Computed values

Calculations on gaseous Nb(OEt)3 (name: triethoxoniobium) with B2GP-PLYP-D3(BJ)//ωB97X-D3(BJ) (remark: not checked against measurements; spin-contaminated; the ion is at best metastable) yield an adiabatic electron affinity of -0.16 eV and an anion vertical detachment energy of 0.27 eV.

Calculations on gaseous BMe2Cl (name: chlorodimethylborane) with ωB97M-V//ωB97X-D3(BJ) (remark: not checked against measurements; the ion is at best metastable) yield an adiabatic electron affinity of -0.48 eV and an anion vertical detachment energy of 0.32 eV.

Calculations on gaseous 4-NCC6H4NH2 (name: 4-aminobenzonitrile) with r2SCAN-D4//ωB97X-D3(BJ) (remark: this method's mean absolute error is over its lab check's limit; more diffuse functions might bind the anion more; the ion is at best metastable; a dipole-bound anion wouldn't show in this basis) yield an adiabatic electron affinity of -0.10 eV.

With r2SCAN-D4//ωB97X-D3(BJ), we obtain for gaseous CoOBr2 (name: dibromooxocobalt) (remark: not checked against measurements; the double hybrid and the other functionals disagree) an adiabatic electron affinity of 3.92 eV.